Simulation summary

Q: What does r²SCAN+rVV10 give for Pb4SeBr6 (Imm2)?
A: The volume is 31 Å³ per atom.

Task: estimate the r2SCAN result for Ta3Nb3B4 (Amm2).
Answer: mean Bader basin volume (Ta) 13.5 Å³, mean Bader basin volume (Nb) 13.8 Å³ and mean Bader basin volume (B) 11.0 Å³